With LDA, we obtain for the yttrium hafnium nitride YHfN (P-6m2) a volume of 16.6 A^3/atom. Calculations on the barium strontium magnesium antimonide BaSr3Mg2Sb4 (Cm) with HISS yield a volume of 35.4 A^3/atom.